Relaxed structures from a DFT study of an ordered monolayer of the amine C18H39N (R-NH2 → RNH2*, R = octadecyl) on bare Ni(111)

They can include metastable forms, forms that only their symmetry keeps from distorting, and reference structures, such as a clean host or a free molecule. Many lattices were held, and may come from another functional. Learned potentials proposed many of the starting structures, and made any amorphous part.

A slab (36 C, 78 H, 2 N and 28 Ni atoms, net moment 17.5 μB), relaxed in rev-vdW-DF2 with the first 14 atoms held:
144
Lattice="-8.576 -2.122 0 0 -4.244 0 0 0 48" pbc="T T F"
Ni -6.126 -4.951 1
Ni -3.675 -4.951 1
Ni -7.351 -2.829 1
Ni -4.901 -2.829 1
Ni -2.45 -2.829 1
Ni 0 -2.829 1
Ni -1.225 -0.707 1
Ni -7.351 -5.659 3.001
Ni -6.126 -3.537 3.001
Ni -3.675 -3.537 3.001
Ni -1.225 -3.537 3.001
Ni -4.901 -1.415 3.001
Ni -2.45 -1.415 3.001
Ni 0 -1.415 3.001
Ni -7.356 -4.251 4.99
Ni -2.445 -4.257 5.022
Ni -4.903 -4.228 5.033
Ni -6.119 -2.128 5.024
Ni -3.696 -2.134 5.04
Ni -1.23 -2.115 5.033
Ni -0.021 -0.005 5.03
Ni -8.554 -4.955 7.002
Ni -6.142 -4.946 6.977
Ni -3.685 -4.949 6.981
Ni -7.358 -2.842 6.967
Ni -2.457 -2.839 6.979
Ni -4.893 -2.824 7.23
Ni -1.204 -0.713 7.164
H -6.276 -2.232 9.093
H -2.328 -4.507 9.219
N -1.463 -0.824 9.174
N -5.388 -2.741 9.257
H -1.744 -1.807 9.303
H -5.651 -3.702 9.511
H -0.101 -3.661 9.918
H -4.227 -1.134 9.898
H -8.247 -3.233 10.222
C -0.516 -0.399 10.22
C -4.611 -2.082 10.321
H -3.726 -2.707 10.542
H -6.292 -5.417 11.314
H -2.097 -3.911 11.466
C -5.432 -1.82 11.585
C -1.21 -0.323 11.577
H -1.61 -1.323 11.838
H -5.872 -2.774 11.936
H -8.48 -5.197 12.446
H -4.181 -4.475 12.371
C -0.367 -4.039 12.733
C -4.649 -1.169 12.728
H -8.106 -2.609 12.948
H -3.811 -1.829 13.026
H -6.353 -4.445 13.64
H -2.065 -3.17 13.735
C -5.523 -5.112 13.947
C -1.219 -3.842 13.986
H -6.005 -1.804 14.29
H -1.681 -0.563 14.271
H -4.278 -3.543 14.776
H -8.551 -4.441 14.885
C -4.775 -4.472 15.117
C -0.472 -3.263 15.182
H -3.959 -5.145 15.447
H -8.235 -6.073 15.485
H -6.499 -3.481 15.966
H -2.21 -2.323 16.048
C -5.686 -4.155 16.304
C -1.392 -2.999 16.37
H -6.188 -5.083 16.638
H -1.886 -3.943 16.672
H -4.462 -2.586 17.164
H -0.175 -1.452 17.266
C -4.969 -3.514 17.493
C -0.684 -2.386 17.574
H -4.163 -4.189 17.843
H -8.456 -5.19 17.917
H -6.714 -2.523 18.302
H -2.435 -1.415 18.385
C -5.908 -3.196 18.658
C -1.629 -2.09 18.736
H -6.416 -4.125 18.982
H -2.136 -3.025 19.045
H -4.702 -1.626 19.538
H -0.425 -0.531 19.629
C -5.213 -2.555 19.859
C -0.936 -1.462 19.942
H -4.41 -3.229 20.22
H -0.134 -2.139 20.298
H -6.967 -5.81 20.652
H -2.692 -4.727 20.737
C -6.164 -2.239 21.013
C -1.888 -1.156 21.095
H -6.675 -3.169 21.332
H -2.397 -2.088 21.41
H -4.965 -4.915 21.903
H -0.684 -3.837 21.982
C -5.475 -1.601 22.22
C -1.197 -0.521 22.3
H -4.673 -2.275 22.58
H -0.396 -1.197 22.66
H -7.228 -4.856 23.018
H -2.949 -3.776 23.094
C -6.427 -5.534 23.375
C -2.148 -4.452 23.453
H -6.939 -2.219 23.69
H -2.66 -1.137 23.771
H -5.221 -3.972 24.268
H -0.941 -2.889 24.338
C -5.733 -4.902 24.582
C -1.452 -3.818 24.656
H -4.931 -1.336 24.937
H -0.65 -0.251 25.011
H -7.48 -3.912 25.393
H -3.197 -2.825 25.464
C -6.678 -4.593 25.743
C -2.397 -3.507 25.815
H -7.191 -5.523 26.057
H -2.912 -4.436 26.129
H -5.464 -3.039 26.637
H -1.178 -1.956 26.704
C -5.975 -3.97 26.949
C -1.693 -2.884 27.02
H -5.171 -4.652 27.291
H -0.892 -3.567 27.365
H -7.709 -2.979 27.787
H -3.428 -1.888 27.845
C -6.908 -3.668 28.122
C -2.628 -2.575 28.188
H -7.422 -4.597 28.433
H -3.144 -3.502 28.501
H -5.673 -2.131 29.005
H -1.402 -1.031 29.068
C -6.185 -3.058 29.323
C -1.913 -1.957 29.389
H -5.383 -3.747 29.648
H -1.112 -2.642 29.724
H -7.911 -2.062 30.216
H -3.648 -0.959 30.263
C -7.104 -2.756 30.506
C -2.842 -1.651 30.563
H -7.581 -3.674 30.886
H -3.32 -2.568 30.944
H -6.55 -2.295 31.339
H -2.297 -1.185 31.399

A slab (36 C, 78 H, 2 N and 28 Ni atoms, net moment 17.5 μB), relaxed in rev-vdW-DF2 with the first 14 atoms held:
144
Lattice="-8.576 -2.122 0 0 -4.244 0 0 0 48" pbc="T T F"
Ni -6.126 -4.951 1
Ni -3.675 -4.951 1
Ni -7.351 -2.829 1
Ni -4.901 -2.829 1
Ni -2.45 -2.829 1
Ni 0 -2.829 1
Ni -1.225 -0.707 1
Ni -7.351 -5.659 3.001
Ni -6.126 -3.537 3.001
Ni -3.675 -3.537 3.001
Ni -1.225 -3.537 3.001
Ni -4.901 -1.415 3.001
Ni -2.45 -1.415 3.001
Ni 0 -1.415 3.001
Ni -4.885 -4.25 5.029
Ni -2.46 -4.258 5.02
Ni -7.362 -4.25 5.022
Ni -0.002 -4.229 5.032
Ni -6.126 -2.13 4.99
Ni -3.676 -2.117 5.031
Ni -1.209 -2.135 5.04
Ni -6.132 -4.964 6.967
Ni -7.346 -2.826 6.978
Ni -4.935 -2.833 7
Ni -2.455 -2.839 6.977
Ni -1.227 -0.706 6.98
Ni -3.707 -4.955 7.161
Ni -0.019 -2.826 7.221
H -7.236 -4.39 9.11
N -3.469 -5.062 9.172
N -8.13 -4.895 9.25
H -2.611 -4.492 9.234
H -3.179 -1.799 9.298
H -7.88 -5.861 9.495
H -4.839 -3.667 9.924
H -0.727 -1.174 9.888
H -5.283 -5.366 10.173
C -4.435 -4.658 10.209
C -0.348 -2.124 10.308
H -1.235 -2.753 10.509
H -7.26 -3.345 11.332
H -2.877 -3.971 11.507
C -3.77 -4.624 11.581
C -8.123 -3.994 11.586
H -3.381 -1.39 11.821
H -7.687 -4.951 11.935
H -0.808 -0.291 12.369
H -5.088 -3.151 12.468
C -4.63 -4.124 12.738
C -0.344 -1.231 12.724
H -5.471 -4.82 12.921
H -1.185 -1.894 13.009
H -7.232 -2.383 13.663
H -2.942 -3.29 13.782
C -3.797 -3.959 14.007
C -8.059 -3.06 13.955
H -3.347 -4.934 14.28
H -7.573 -3.996 14.29
H -0.734 -3.626 14.801
H -5.045 -2.446 14.918
C -0.243 -0.319 15.13
C -4.555 -3.397 15.205
H -1.064 -0.997 15.436
H -5.374 -4.087 15.489
H -7.101 -5.719 16.02
H -2.821 -2.479 16.105
C -7.921 -2.152 16.334
C -3.646 -3.156 16.407
H -3.161 -4.108 16.699
H -7.427 -3.09 16.654
H -0.568 -2.716 17.213
H -4.866 -1.618 17.316
C -0.071 -3.655 17.528
C -4.364 -2.56 17.614
H -0.886 -4.332 17.855
H -5.174 -3.243 17.937
H -6.907 -4.815 18.379
H -2.618 -1.608 18.46
C -7.721 -5.49 18.711
C -3.431 -2.286 18.791
H -7.222 -2.185 19.021
H -2.931 -3.227 19.091
H -0.353 -1.81 19.608
H -4.64 -4.982 19.695
C -8.428 -4.87 19.916
C -4.135 -1.676 19.999
H -0.662 -3.425 20.253
H -4.943 -2.356 20.334
H -6.679 -3.906 20.752
H -2.386 -0.714 20.831
C -7.49 -4.583 21.089
C -3.197 -1.39 21.169
H -6.988 -5.521 21.397
H -2.695 -2.329 21.475
H -0.117 -0.903 21.991
H -4.403 -4.079 22.064
C -8.192 -3.964 22.298
C -3.901 -5.016 22.373
H -0.428 -2.518 22.634
H -4.713 -1.449 22.708
H -6.444 -3.003 23.14
H -2.156 -4.054 23.214
C -2.969 -4.729 23.548
C -7.257 -3.68 23.473
H -6.757 -4.619 23.781
H -2.47 -1.423 23.86
H -4.176 -3.168 24.434
H -8.458 -2.119 24.371
C -3.683 -4.108 24.747
C -7.966 -3.063 24.677
H -0.21 -1.613 25.001
H -4.5 -4.782 25.073
H -6.222 -2.118 25.546
H -1.943 -3.152 25.61
C -2.761 -3.828 25.932
C -7.043 -2.791 25.865
H -2.266 -4.769 26.243
H -6.555 -3.735 26.175
H -8.256 -5.476 26.75
H -3.976 -2.272 26.817
C -3.485 -3.214 27.129
C -7.767 -2.175 27.062
H -4.305 -3.89 27.442
H -0.013 -0.727 27.375
H -6.04 -5.464 27.954
H -1.76 -2.255 28.017
C -2.574 -2.941 28.324
C -6.858 -1.902 28.261
H -2.076 -3.881 28.629
H -6.364 -2.842 28.571
H -8.085 -4.6 29.14
H -3.811 -1.409 29.211
C -7.6 -5.543 29.454
C -3.314 -2.347 29.522
H -8.424 -6.221 29.745
H -4.128 -3.034 29.819
H -5.885 -4.591 30.415
H -1.599 -1.379 30.466
C -6.707 -5.282 30.666
C -2.414 -2.076 30.726
H -6.252 -1.972 31.035
H -1.948 -3.006 31.092
H -7.277 -4.836 31.497
H -2.98 -1.634 31.561

A slab (36 C, 78 H, 2 N and 28 Ni atoms, net moment 17.5 μB), relaxed in rev-vdW-DF2 with the first 14 atoms held:
144
Lattice="-8.576 -2.122 0 0 -4.244 0 0 0 48" pbc="T T F"
Ni -6.126 -4.951 1
Ni -3.675 -4.951 1
Ni -7.351 -2.829 1
Ni -4.901 -2.829 1
Ni -2.45 -2.829 1
Ni 0 -2.829 1
Ni -1.225 -0.707 1
Ni -7.351 -5.659 3.001
Ni -6.126 -3.537 3.001
Ni -3.675 -3.537 3.001
Ni -1.225 -3.537 3.001
Ni -4.901 -1.415 3.001
Ni -2.45 -1.415 3.001
Ni 0 -1.415 3.001
Ni -7.362 -4.255 5.022
Ni -2.462 -4.255 5.031
Ni -4.885 -4.246 5.031
Ni -0.002 -4.236 5.025
Ni -6.122 -2.126 4.986
Ni -3.672 -2.105 5.041
Ni -1.211 -2.135 5.025
Ni -6.117 -4.963 6.983
Ni -7.323 -2.835 6.965
Ni -4.915 -2.828 6.992
Ni -2.446 -2.834 6.981
Ni -1.23 -0.716 6.979
Ni -3.674 -4.97 7.229
Ni -8.571 -4.937 7.18
H -7.884 -6.109 9.109
N -8.445 -5.247 9.2
N -3.774 -4.666 9.307
H -3.34 -3.733 9.266
H -4.78 -4.521 9.46
H -0.809 -3.411 9.503
H -6.995 -3.808 9.635
H -2.274 -1.746 9.914
C -7.811 -4.335 10.171
C -3.166 -1.262 10.359
H -8.553 -3.57 10.464
H -3.886 -2.064 10.603
H -6.517 -5.81 11.035
H -2.028 -3.96 11.337
C -7.27 -5.077 11.388
C -2.767 -4.735 11.622
H -8.084 -5.675 11.844
H -3.646 -4.187 12.012
H -5.849 -3.564 12.002
H -1.352 -1.975 12.329
C -6.65 -4.179 12.457
C -2.175 -1.359 12.74
H -7.408 -3.463 12.826
H -2.942 -2.076 13.091
H -5.311 -1.429 13.26
C -6.085 -4.974 13.632
H -0.873 -4.092 13.572
C -1.649 -0.551 13.931
H -6.886 -5.612 14.054
H -2.463 -4.161 14.333
H -4.696 -3.471 14.333
C -5.498 -4.112 14.747
H -0.279 -2.063 14.66
H -6.272 -3.417 15.124
C -1.07 -1.402 15.066
H -1.856 -2.077 15.456
H -4.167 -1.381 15.53
H -8.274 -6.278 15.83
C -4.942 -4.932 15.91
C -0.493 -0.577 16.221
H -5.746 -5.576 16.316
H -1.277 -4.148 16.619
H -3.555 -3.44 16.633
H -7.724 -4.223 16.972
C -4.358 -4.087 17.04
C -8.5 -3.539 17.369
H -5.134 -3.398 17.423
H -0.721 -2.071 17.772
H -3.029 -1.366 17.806
H -7.104 -2.06 18.108
C -3.801 -4.918 18.194
C -7.906 -2.71 18.511
H -4.604 -1.319 18.6
H -0.102 -4.144 18.904
H -2.403 -3.436 18.917
H -6.572 -4.239 19.27
C -3.206 -4.081 19.326
C -7.343 -3.548 19.662
H -3.977 -3.389 19.715
H -8.147 -4.194 20.067
H -1.879 -1.367 20.083
H -5.945 -2.068 20.395
C -2.647 -0.673 20.476
C -6.747 -2.716 20.8
H -3.451 -1.317 20.883
H -1.243 -3.443 21.201
H -7.518 -2.027 21.194
H -5.414 -4.245 21.56
C -2.048 -4.086 21.609
C -6.185 -3.553 21.952
H -2.816 -3.391 22.001
H -6.987 -4.199 22.359
H -0.725 -1.376 22.364
H -4.786 -2.074 22.681
C -1.49 -0.681 22.758
C -5.588 -2.721 23.088
H -2.296 -1.322 23.166
H -0.081 -3.454 23.483
H -6.358 -2.03 23.481
H -4.256 -4.249 23.846
C -0.888 -4.094 23.891
C -5.026 -3.558 24.238
H -1.654 -3.397 24.282
H -5.828 -4.203 24.646
H -8.144 -3.509 24.652
H -3.627 -2.078 24.97
C -0.334 -0.69 25.042
C -4.429 -2.726 25.375
H -1.141 -1.329 25.449
H -7.502 -5.583 25.766
H -5.201 -2.039 25.769
H -3.091 -4.251 26.131
C -8.311 -6.222 26.174
C -3.87 -3.568 26.523
H -0.502 -3.4 26.558
H -4.671 -4.222 26.918
H -6.989 -3.504 26.952
C -7.76 -2.807 27.334
H -2.491 -2.083 27.283
H -8.566 -3.445 27.743
C -3.29 -2.743 27.673
H -6.359 -5.573 28.039
H -4.07 -2.068 28.07
H -1.935 -4.251 28.414
C -7.168 -1.958 28.458
H -7.936 -5.497 28.823
C -2.733 -3.598 28.812
H -3.524 -4.279 29.175
H -5.844 -3.476 29.308
C -6.625 -2.769 29.634
H -1.39 -2.099 29.666
C -2.191 -2.787 29.988
H -7.423 -3.357 30.118
H -6.183 -2.113 30.402
H -2.982 -2.175 30.452
H -1.773 -3.443 30.768

A slab (18 C, 39 H, 1 N and 16 Ni atoms, net moment 9.8 μB), relaxed in rev-vdW-DF2 with the first 8 atoms held:
74
Lattice="-4.9006 0 0 0 -4.244 0 0 0 48" pbc="T T F"
Ni -2.45 -2.829 1
Ni 0 -2.829 1
Ni -3.675 -0.707 1
Ni -1.225 -0.707 1
Ni -3.675 -3.537 3.001
Ni -1.225 -3.537 3.001
Ni -2.45 -1.415 3.001
Ni 0 -1.415 3.001
Ni -3.673 -2.107 5.038
Ni -1.223 -2.126 4.996
Ni -4.887 -0.003 5.027
Ni -2.462 -0.004 5.031
Ni -2.43 -2.828 6.993
Ni -0.009 -2.827 6.994
Ni -1.218 -0.711 6.979
Ni -3.666 -0.697 7.19
N -3.774 -0.77 9.226
H -4.458 -1.53 9.352
H -4.234 -4.141 9.514
H -2.004 -1.838 9.461
H -1.906 -0.128 9.901
C -2.541 -1.028 9.995
H -0.924 -2.546 11.547
H -3.438 -2.291 11.499
C -2.759 -1.417 11.453
H -3.269 -0.599 12.001
C -1.441 -1.765 12.143
H -0.775 -0.881 12.127
H -4.653 -3.376 13.635
H -2.267 -3.145 13.588
C -1.602 -2.26 13.579
C -0.277 -2.617 14.249
H -2.12 -1.486 14.179
H -4.519 -1.726 14.255
H -1.089 -4.039 15.664
C -0.434 -3.146 15.674
H -3.474 -0.001 15.724
C -4.009 -3.499 16.345
H -0.964 -2.39 16.288
H -3.36 -2.602 16.366
H -4.814 -0.702 17.739
C -4.168 -4.047 17.763
H -2.299 -0.887 17.812
H -4.709 -3.304 18.383
C -2.842 -0.15 18.436
H -2.2 -3.493 18.467
H -3.644 -1.611 19.818
C -3.003 -0.709 19.85
H -1.127 -1.784 19.897
H -3.549 -4.218 20.474
C -1.677 -1.054 20.525
H -1.04 -0.15 20.566
H -2.474 -2.531 21.892
C -1.841 -1.624 21.934
H -4.858 -2.686 21.987
C -0.517 -1.963 22.614
H -2.396 -0.898 22.559
H -4.787 -1.055 22.662
H -1.31 -3.451 23.972
C -0.683 -2.54 24.02
H -3.695 -3.591 24.071
H -1.244 -1.82 24.646
C -4.258 -2.873 24.7
H -3.633 -1.96 24.747
C -4.409 -3.452 26.108
H -2.521 -0.251 26.13
H -0.131 -0.123 26.067
H -0.066 -2.736 26.743
C -3.073 -3.78 26.77
H -2.451 -2.867 26.805
H -3.82 -1.035 28.169
C -3.216 -0.112 28.177
H -2.236 -0.356 28.617
H -3.716 -3.639 28.85

A slab (18 C, 39 H, 1 N and 16 Ni atoms, net moment 10.2 μB), relaxed in rev-vdW-DF2 with the first 8 atoms held:
74
Lattice="-2.4503 4.244 0 -4.9006 0 0 0 0 48" pbc="T T F"
Ni -4.901 1.415 1
Ni -2.45 1.415 1
Ni -6.126 3.537 1
Ni -3.675 3.537 1
Ni -3.675 0.707 3.001
Ni -1.225 0.707 3.001
Ni -4.901 2.829 3.001
Ni -2.45 2.829 3.001
Ni -3.676 2.129 5.028
Ni -1.228 2.122 4.996
Ni -4.893 4.237 5.033
Ni -2.463 4.236 5.03
Ni -4.909 1.418 6.975
Ni -2.448 1.414 6.992
Ni -6.128 3.533 6.988
Ni -3.684 3.541 7.188
N -3.66 3.379 9.227
H -3.275 2.428 9.323
H -4.389 0.286 9.416
H -4.641 3.349 9.532
C -0.414 0.105 10.003
H -0.965 1.063 9.998
H -2.024 2.907 11.366
C -2.511 3.901 11.417
H -3.128 0.796 11.463
H -3.427 3.765 12.024
C -4.017 0.639 12.107
H -4.506 1.63 12.189
H -5.525 3.426 13.395
C -3.562 0.173 13.488
H -1.724 1.312 13.527
H -4.447 0.01 14.133
C -2.604 1.14 14.177
H -3.093 2.128 14.287
H -4.091 3.908 15.431
C -2.135 0.649 15.545
H -5.203 1.799 15.601
H -3.016 0.467 16.191
C -1.183 1.612 16.247
H -1.679 2.595 16.367
H -0.218 0.127 17.489
C -0.715 1.11 17.611
H -3.788 2.266 17.677
H -1.596 0.92 18.254
C -4.666 2.069 18.323
H -5.166 3.049 18.452
H -3.695 0.577 19.552
C -4.193 1.558 19.682
H -2.362 2.709 19.749
H -5.071 1.364 20.327
C -3.242 2.516 20.394
H -3.739 3.498 20.52
H -2.276 1.026 21.632
C -2.772 2.009 21.756
H -5.841 3.158 21.82
H -3.652 1.82 22.4
C -1.821 2.969 22.465
H -2.319 3.952 22.585
H -0.859 1.486 23.715
C -6.254 2.471 23.832
H -4.417 3.61 23.888
H -2.234 2.289 24.476
C -5.303 3.439 24.531
H -3.347 0.182 24.626
H -4.347 1.988 25.827
C -4.845 2.974 25.913
H -3.012 4.115 25.954
H -5.729 2.811 26.559
C -3.901 3.962 26.594
H -1.948 0.703 26.657
H -2.951 2.544 27.958
C -3.466 3.52 27.99
H -0.326 0.003 28.449
H -4.335 3.412 28.66

A slab (18 C, 39 H, 1 N and 16 Ni atoms, net moment 9.8 μB), relaxed in rev-vdW-DF2 with the first 8 atoms held:
74
Lattice="-4.9006 0 0 0 -4.244 0 0 0 48" pbc="T T F"
Ni -2.45 -2.829 1
Ni 0 -2.829 1
Ni -3.675 -0.707 1
Ni -1.225 -0.707 1
Ni -3.675 -3.537 3.001
Ni -1.225 -3.537 3.001
Ni -2.45 -1.415 3.001
Ni 0 -1.415 3.001
Ni -3.672 -2.106 5.04
Ni -1.223 -2.126 4.994
Ni -4.886 -0.003 5.029
Ni -2.462 -0.004 5.033
Ni -2.428 -2.826 6.994
Ni -0.006 -2.828 6.994
Ni -1.215 -0.718 6.981
Ni -3.662 -0.709 7.204
N -3.763 -0.629 9.255
H -4.416 -4.084 9.368
H -1.954 -3.877 9.51
H -4.263 -1.48 9.542
H -1.931 -1.343 9.959
C -2.53 -0.418 10.041
H -3.4 -3.362 11.53
C -2.75 -0.014 11.498
H -0.878 -3.192 11.61
H -3.295 -0.81 12.045
C -1.43 -3.948 12.205
H -0.793 -0.611 12.207
C -1.593 -3.433 13.636
H -2.24 -2.535 13.628
H -4.625 -2.349 13.696
H -2.133 -4.188 14.241
H -4.525 -3.993 14.337
C -0.267 -3.092 14.315
C -0.426 -2.542 15.734
H -1.075 -1.646 15.71
H -3.462 -1.447 15.777
H -0.963 -3.285 16.356
H -3.353 -3.084 16.435
C -4 -2.187 16.404
C -4.16 -1.625 17.819
H -4.811 -0.73 17.788
H -2.298 -0.524 17.861
H -4.696 -2.364 18.446
H -2.186 -2.158 18.525
C -2.836 -1.263 18.489
H -3.651 -4.046 19.866
H -1.139 -3.839 19.947
C -3 -0.697 19.901
H -3.537 -1.435 20.53
H -1.027 -1.228 20.61
C -1.677 -0.333 20.574
H -2.498 -3.119 21.95
C -1.845 -4.013 21.985
H -4.886 -2.909 22.034
H -2.382 -0.509 22.611
C -0.525 -3.648 22.66
H -4.774 -0.298 22.699
H -1.343 -2.186 24.034
C -0.694 -3.082 24.071
H -3.732 -1.987 24.117
H -1.235 -3.82 24.697
C -4.272 -2.724 24.745
H -3.625 -3.621 24.778
H -0.17 -1.259 26.127
C -4.427 -2.159 26.157
H -2.564 -1.071 26.175
H -0.062 -2.893 26.79
H -2.452 -2.703 26.837
C -3.094 -1.804 26.813
C -3.245 -1.243 28.224
H -3.873 -0.336 28.226
H -2.27 -0.975 28.662
H -3.721 -1.977 28.894

A slab (18 C, 39 H, 1 N and 20 Ni atoms, net moment 12.6 μB), relaxed in rev-vdW-DF2 with the first 10 atoms held:
78
Lattice="-6.1257 2.122 0 0 -4.244 0 0 0 48" pbc="T T F"
Ni -2.45 -2.829 1
Ni 0 -2.829 1
Ni -3.675 -0.707 1
Ni -1.225 -0.707 1
Ni -4.901 1.415 1
Ni -1.225 -3.537 3.001
Ni -4.901 -1.415 3.001
Ni -2.45 -1.415 3.001
Ni 0 -1.415 3.001
Ni -3.675 0.707 3.001
Ni -3.68 -2.11 5.037
Ni -1.231 -2.121 5.001
Ni -4.893 -0.007 5.034
Ni -2.471 -0.009 5.042
Ni -0.007 -0.001 5
Ni -2.442 -2.828 6.99
Ni -0.024 -2.834 6.999
Ni -1.215 -0.71 7.01
Ni -4.924 1.415 6.985
Ni -3.676 -0.7 7.202
H -4.822 -1.25 9.248
N -3.887 -0.814 9.232
H -2.486 -2.372 9.383
H -4.001 0.136 9.605
H -1.296 -0.213 9.773
C -2.92 -1.596 10.045
C -1.808 -0.731 10.611
H -0.262 -2.227 10.716
H -3.447 -2.102 10.878
H -2.247 0.05 11.262
C -0.805 -1.559 11.412
H -5.417 -2.141 11.524
H -1.346 -2.224 12.112
C -5.939 1.408 12.208
H -4.344 -0.054 12.274
H -0.369 -0.069 12.915
C -4.916 0.577 12.982
H -3.407 -2.124 13.155
H -5.449 -0.131 13.645
C -3.944 -2.833 13.814
H -2.379 -0.08 13.88
H -4.514 -2.203 14.523
C -2.927 0.573 14.587
H -1.377 -2.167 14.692
H -3.461 -0.112 15.272
C -1.926 -2.835 15.383
H -0.388 -0.108 15.493
H -2.473 -2.165 16.073
C -0.927 -3.672 16.18
H -5.492 -0.055 16.261
H -1.476 -0.087 16.88
C -6.043 -0.712 16.962
H -4.505 -2.228 17.079
H -0.457 -2.152 17.646
C -5.046 -1.547 17.763
H -3.49 -0.047 17.851
H -5.597 -2.205 18.462
C -4.038 -0.709 18.548
H -2.489 -2.214 18.656
H -4.581 -0.032 19.235
C -3.04 -1.546 19.346
H -1.505 -0.026 19.467
H -3.592 -2.217 20.032
C -2.045 -0.711 20.15
H -0.464 -2.182 20.224
C -1.035 -1.549 20.931
H -2.598 -0.057 20.85
H -5.658 -2.126 21.114
H -1.576 -2.253 21.59
C -0.063 -0.721 21.77
H -4.624 -0.08 21.799
H -0.635 -0.104 22.489
C -5.169 0.551 22.525
H -3.607 -2.176 22.71
H -5.704 -0.152 23.188
C -4.167 1.362 23.346
H -3.435 0.707 23.845
H -4.674 -2.292 24.126

A slab (18 C, 39 H, 1 N and 20 Ni atoms, net moment 12.6 μB), relaxed in rev-vdW-DF2 with the first 10 atoms held:
78
Lattice="-6.1257 2.122 0 0 -4.244 0 0 0 48" pbc="T T F"
Ni -2.45 -2.829 1
Ni 0 -2.829 1
Ni -3.675 -0.707 1
Ni -1.225 -0.707 1
Ni -4.901 1.415 1
Ni -1.225 -3.537 3.001
Ni -4.901 -1.415 3.001
Ni -2.45 -1.415 3.001
Ni 0 -1.415 3.001
Ni -3.675 0.707 3.001
Ni -3.681 -2.104 5.039
Ni -1.23 -2.12 4.998
Ni -4.892 -0.004 5.037
Ni -2.471 -0.005 5.044
Ni -0.008 0 4.999
Ni -2.443 -2.82 6.986
Ni -0.023 -2.835 6.999
Ni -1.214 -0.715 7.004
Ni -4.921 1.423 6.984
Ni -3.678 -0.708 7.216
H -2.729 -3.054 9.295
N -3.867 -0.544 9.259
H -4.817 -0.144 9.279
H -1.372 -1.104 9.523
H -3.927 -1.47 9.699
C -2.914 0.338 9.979
H -0.779 -3.834 10.169
C -1.583 -0.338 10.299
H -3.376 0.72 10.913
H -5.966 -0.166 11.351
C -1.488 -0.925 11.707
H -2.231 -1.736 11.848
H -5.48 1.475 11.806
C -0.089 -1.448 12.029
H -1.755 -0.142 12.444
H -4.393 -1.135 13.136
C -6.04 0.229 13.479
H -3.899 0.518 13.527
H -0.65 -2.688 13.715
C -4.632 -0.272 13.79
H -0.159 -1.048 14.151
H -2.8 -2.049 14.922
C -4.436 -0.671 15.251
H -2.292 -0.392 15.272
H -5.171 -1.454 15.522
C -3.027 -1.171 15.559
H -4.667 0.197 15.9
H -1.19 -2.925 16.709
C -2.822 -1.54 17.027
H -0.677 -1.265 17.038
H -3.558 -2.316 17.318
C -1.413 -2.04 17.336
H -3.046 -0.659 17.661
H -5.702 -1.663 18.499
C -1.204 -2.393 18.808
H -5.184 -0.002 18.818
H -1.942 -3.164 19.108
C -5.922 -0.772 19.121
H -1.425 -1.506 19.433
H -4.088 -2.513 20.308
C -5.718 -1.118 20.595
H -3.571 -0.85 20.614
H -0.331 -4.008 20.897
C -4.311 -1.616 20.919
H -5.941 -0.226 21.213
H -2.478 -3.337 22.135
C -4.117 -1.947 22.399
H -1.971 -1.671 22.439
C -2.712 -2.439 22.741
H -4.855 1.529 22.701
H -4.348 -1.051 23.007
H -0.867 0.085 23.971
C -2.527 -2.766 24.223
H -0.364 -2.488 24.308
H -3.267 0.711 24.519
C -1.118 -3.256 24.553
H -2.76 -1.869 24.826
H -1.009 -3.503 25.62

A slab (18 C, 39 H, 1 N and 20 Ni atoms, net moment 12.6 μB), relaxed in rev-vdW-DF2 with the first 10 atoms held:
78
Lattice="-6.1257 2.122 0 0 -4.244 0 0 0 48" pbc="T T F"
Ni -2.45 -2.829 1
Ni 0 -2.829 1
Ni -3.675 -0.707 1
Ni -1.225 -0.707 1
Ni -4.901 1.415 1
Ni -1.225 -3.537 3.001
Ni -4.901 -1.415 3.001
Ni -2.45 -1.415 3.001
Ni 0 -1.415 3.001
Ni -3.675 0.707 3.001
Ni -3.676 -2.122 5.004
Ni -1.229 -2.11 5.039
Ni -4.9 -0.005 5.002
Ni -0.017 -0.01 5.034
Ni -2.437 -0.007 5.053
Ni -2.469 -2.826 7.005
Ni -6.118 -0.713 6.981
Ni -3.697 -0.713 7.021
Ni -4.886 1.408 6.993
Ni -1.242 -0.699 7.216
N -0.923 -0.897 9.227
H -0.881 -1.923 9.305
H -6.07 1.55 9.265
H -3.718 -0.356 9.588
H -1.662 -3.467 10.244
H -3.205 -1.873 10.331
C -1.691 -0.32 10.35
C -3.14 -0.773 10.438
H -5.815 -0.285 11.222
H -1.18 -0.563 11.302
C -3.727 -0.338 11.783
H -5.278 -1.838 11.873
H -3.636 0.76 11.886
C -5.18 -0.743 12.004
H -3.114 -0.761 12.603
H -1.672 -2.42 12.893
C -5.692 -0.345 13.389
H -1.117 0.278 13.534
H -5.585 0.75 13.518
C -1.012 -2.871 13.659
H -5.039 -0.796 14.162
H -3.609 -2.421 14.562
C -1.502 -2.478 15.051
H -1.396 -1.384 15.186
H -3.054 0.265 15.173
C -2.948 -2.887 15.32
H -0.845 -2.936 15.815
H -5.542 1.807 16.245
C -3.432 -2.515 16.72
H -4.993 0.235 16.828
H -3.319 -1.424 16.872
C -4.879 1.325 16.991
H -2.774 -2.988 17.474
H -1.338 -0.349 17.949
C -5.349 1.68 18.4
H -0.79 -1.932 18.504
H -5.231 -1.476 18.565
C -0.67 -0.845 18.68
H -4.685 1.194 19.141
H -3.244 -0.399 19.686
C -1.121 -0.509 20.1
H -2.693 -1.994 20.203
H -0.997 -3.667 20.279
C -2.565 -0.911 20.396
H -0.449 -1.007 20.825
H -5.118 -0.459 21.472
C -2.987 -0.597 21.83
H -4.57 -2.071 21.94
H -2.853 0.485 22.024
C -4.426 -0.993 22.153
H -2.303 -1.111 22.533
H -0.838 -2.68 23.256
C -4.815 -0.704 23.603
H -0.301 -0.045 23.779
H -4.657 0.371 23.812
C -0.134 -3.208 23.921
H -4.127 -1.246 24.278
H -0.403 -2.96 24.96
